Calculated properties

(010) Ga6P5Sb surface (space group Cm), 11.7 Å thick layer by r2SCAN+rVV10 → surface energy 1.1 J/m2
(001) PdLaGe2 surface (space group Cmcm), 4.4 Å thick layer by DFT-PBEsol → surface energy 1.2 J/m2
Ni7In3 (space group C2/m), (010) surface, 3.8 Å film by DFT-r2SCAN → surface energy 1.6 J/m2
(11-20) Cu7Pd2 surface (space group P-31m), 9.0 Å thick layer by r2SCAN+SOC (remark: doubtful: it includes the strain energy of another functional's geometry) → surface energy 1.7 J/m2
(010) SrSb2 surface (space group P2_1/m), 13.0 Å thick layer by WC (remark: doubtful: it includes the strain energy of another functional's geometry) → surface energy 0.6 J/m2
(010) Al3Pt2La2Mg surface (space group Cm), 8.7 Å thick layer by PET-MAD-S 1.6 (machine-learned potential) → surface energy 1.4 J/m2
(001) BaSiSe3 surface (space group C2/m), 21.3 Å thick layer by DFT-PBEsol → surface energy 0.1 J/m2
(11-20) HfBaAs2 surface (space group P6_3/mmc), 10.0 Å thick layer by PET-OMat-S (machine-learned potential) → surface energy 0.7 J/m2